DFT results

[HISS] tetragonal strontium titanate (#140), Pd_Ti, overall spin moment 0 μB when the defect charge is 0, 1 μB when it is -1 (remark: depends on the cell's size; may include a distortion of the host itself; this method missed its lab check): (0/−) level relative to the valence band maximum = 2.54 eV, (0/−) level's depth below the conduction band minimum = 1.52 eV
[HSE06] rutile germanium dioxide (#136), germanium-site vanadium, charge -1, spin 1, about D2h symmetry, nucleus: V with 6 O at 1.97 Å, part of the defect and with the most spin (remark: transition-metal guests' couplings missed their lab check; the orbital term is left out, and may be large): weakest principal component of the vanadium-51 hyperfine coupling = -51.8 MHz, intermediate-magnitude principal value of the ⁵¹V hyperfine tensor = -149 MHz, ⁵¹V HFC tensor eigenvalue with the largest absolute value = -167 MHz, core part of the ⁵¹V Fermi-contact hyperfine constant A_FC = -236 MHz